First-principles data

We ran DFT (r2SCAN) on Ni₂HfSi₂ (space group I4/mmm) (under 15 GPa) and found that its minimum optical phonon frequency ω_min at the Γ point (imaginary modes negative) is 163.2 cm-1.
We ran DFT-PBEsol on YCaSe₂ (space group R-3m) and found that its (ρλ)_avg over directions is 17.89 10⁻¹⁶ Ω m², its in-plane ρλ product is 15.65 10⁻¹⁶ Ω m², its ρ0λ along c is 25.04 10⁻¹⁶ Ω m², its VRH Poisson's ratio is 0.245, its polycrystalline longitudinal sound velocity is 4.971 km s⁻¹ and its S-wave velocity of the polycrystalline material is 2.889 km s⁻¹.
When IrNaK₂H₆ (space group Fm-3m) ((110) biaxial strain, ε = -1.6%) is calculated with DFT (r2SCAN), the static k value is 7.4.
We ran DFT-PBEsol on MoWGe4 (space group Cmmm) (at 9 GPa) and found that its V/N is 14.2 Å^3/atom.
We ran DFT-PBEsol on Rh₂WMg (space group P4/mmm) ((100) biaxial strain, ε = +1.5%) and found that its minimum optical phonon frequency ω_min at the Γ point (imaginary modes negative) is 131.0 cm-1.
When V8NiPd2Pt (space group C2/m) is calculated with vdW-DF-cx (remark: doubtful: it includes the strain energy of another functional's geometry), the heat of formation is -0.20 eV atom⁻¹.
We ran DFT (LDA) on SnAuAgPd₃ (space group Pm) and found that its V/N is 15.7 Å^3/atom.
We ran HISS on NiCd2Zn3O6 (space group R3) and found that its V/N is 13.0 Å^3/atom.